DFT results

r2SCAN+rVV10 and r2SCAN predicts that As2O3 (arsenic trioxide) in P2_1, No. 4 (remark: signs depend on the cell's orientation) has a piezoelectric stress coefficient e14 of -0.03 C/m², a piezoelectric stress coefficient e16 of -0.02 C/m², a piezoelectric stress coefficient e21 of 0.01 C/m², a piezoelectric stress coefficient e22 of 0.43 C/m², a piezoelectric stress coefficient e23 of -0.03 C/m² and a piezoelectric stress coefficient e25 of -0.02 C/m².
DFT-r2SCAN gives ordered Mg0.2Zn0.8S in P3m1, No. 156 (remark: signs depend on the cell's orientation) a piezoelectric stress coefficient e15 of 0.16 C/m², a piezoelectric stress coefficient e22 of 0.05 C/m², a piezoelectric stress coefficient e31 of 0.16 C/m² and a piezoelectric stress coefficient e33 of -0.24 C/m².
DFT-r2SCAN predicts that hilgardite-1A (Ca2B5O9Cl·H2O) in P1 (remark: signs depend on the cell's orientation) has a piezoelectric stress coefficient e11 of -0.22 C/m², a piezoelectric stress coefficient e12 of 0.00 C/m², a piezoelectric stress coefficient e13 of 0.07 C/m², a piezoelectric stress coefficient e14 of 0.04 C/m², a piezoelectric stress coefficient e15 of -0.07 C/m² and a piezoelectric stress coefficient e16 of -0.21 C/m².
r2SCAN+rVV10 and r2SCAN predicts that MgGaAlTe4 in I-4 (remark: signs depend on the cell's orientation) has a piezoelectric stress coefficient e14 of 0.08 C/m², a piezoelectric stress coefficient e15 of 0.00 C/m², a piezoelectric stress coefficient e31 of 0.00 C/m² and a piezoelectric stress coefficient e36 of 0.12 C/m².
DFT-r2SCAN gives HfSnO4 in I4_1md, No. 109 (remark: signs depend on the cell's orientation) a piezoelectric stress coefficient e15 of 0.07 C/m², a piezoelectric stress coefficient e31 of -0.02 C/m² and a piezoelectric stress coefficient e33 of 0.14 C/m².
DFT-r2SCAN predicts that ordered Hg0.5Zn0.5S in Cm, No. 8 (remark: signs depend on the cell's orientation) has a piezoelectric stress coefficient e31 of 0.07 C/m², a piezoelectric stress coefficient e32 of -0.31 C/m², a piezoelectric stress coefficient e33 of 0.19 C/m² and a piezoelectric stress coefficient e35 of -0.26 C/m².
DFT-r2SCAN predicts that ErPtSb in F-43m, No. 216 (remark: signs depend on the cell's orientation) has a piezoelectric stress coefficient e14 of 0.36 C/m².
DFT-r2SCAN gives RhAsTe in P2_13, No. 198 (remark: signs depend on the cell's orientation) a piezoelectric stress coefficient e14 of 0.17 C/m².
DFT-r2SCAN predicts that NaNbO3 (sodium niobate) in R3c, No. 161 (remark: signs depend on the cell's orientation) has a piezoelectric stress coefficient e15 of 4.24 C/m², a piezoelectric stress coefficient e22 of 2.75 C/m², a piezoelectric stress coefficient e31 of 0.82 C/m² and a piezoelectric stress coefficient e33 of 3.01 C/m².
DFT-r2SCAN predicts that CsCdPO4 (cesium cadmium phosphate) in P2_1, No. 4 (remark: signs depend on the cell's orientation) has a piezoelectric stress coefficient e14 of 0.02 C/m², a piezoelectric stress coefficient e16 of 0.15 C/m², a piezoelectric stress coefficient e21 of 0.10 C/m², a piezoelectric stress coefficient e22 of -0.27 C/m², a piezoelectric stress coefficient e23 of 0.03 C/m² and a piezoelectric stress coefficient e25 of -0.01 C/m².
DFT-r2SCAN predicts that Ga3VO7 in R3m, No. 160 (remark: signs depend on the cell's orientation) has a piezoelectric stress coefficient e15 of 0.26 C/m², a piezoelectric stress coefficient e22 of 0.37 C/m², a piezoelectric stress coefficient e31 of 0.28 C/m² and a piezoelectric stress coefficient e33 of 0.07 C/m².
DFT-r2SCAN gives Mg2(PO4)Cl in Pna2_1, No. 33 (remark: signs depend on the cell's orientation) a piezoelectric stress coefficient e15 of -0.21 C/m², a piezoelectric stress coefficient e24 of -0.56 C/m², a piezoelectric stress coefficient e31 of -0.58 C/m², a piezoelectric stress coefficient e32 of -0.52 C/m² and a piezoelectric stress coefficient e33 of 0.21 C/m².
r2SCAN+U and HSE06 predicts that DyCrO4 in I4122 (remark: signs depend on the cell's orientation) has a piezoelectric stress coefficient e14 of -0.14 C/m².
DFT-r2SCAN gives Ba5Bi2O10 in Cc, No. 9 (remark: signs depend on the cell's orientation) a piezoelectric stress coefficient e31 of 0.12 C/m², a piezoelectric stress coefficient e32 of 0.19 C/m², a piezoelectric stress coefficient e33 of 0.29 C/m² and a piezoelectric stress coefficient e35 of 0.20 C/m².
DFT-r2SCAN predicts that Sr4Sb6O19 in I23, No. 197 (remark: signs depend on the cell's orientation) has a piezoelectric stress coefficient e14 of -0.30 C/m².
r2SCAN+rVV10 and r2SCAN gives Ba2YScS5 in Cmc2_1, No. 36 (remark: signs depend on the cell's orientation) a piezoelectric stress coefficient e15 of 0.24 C/m², a piezoelectric stress coefficient e24 of 0.08 C/m², a piezoelectric stress coefficient e31 of 0.08 C/m², a piezoelectric stress coefficient e32 of 0.21 C/m² and a piezoelectric stress coefficient e33 of 0.24 C/m².